We ran DFT (r2SCAN) on Be on InGaAs2(110) and found that its interfacial energy is 1.65 J m-2.
When the AlGaAs₂(001)/TiN interface is calculated with DFT (r2SCAN), the interfacial energy is 1.62 J m-2.
We ran DFT (r2SCAN) on the GaP(110)/IrO₂ interface and found that its interfacial energy is -2.74 J m-2.
We ran DFT (r2SCAN) on SrSi on SiGe(110) and found that its interfacial energy is 0.498 J m-2.
When the ZnS(001)/Pd₂Si interface is calculated with DFT (r2SCAN), the interfacial energy is 1.36 J m-2.
We ran DFT (r2SCAN) on YAs on ZnTe(001) and found that its interfacial energy is 0.259 J m-2.
When the Si(100)/GdSi interface, with Ga segregation is calculated with DFT (r2SCAN), the interfacial energy is 0.741 J m-2.
We ran DFT (r2SCAN) on the CdS(101̄0)/Pd interface and found that its interfacial energy is 0.631 J m-2.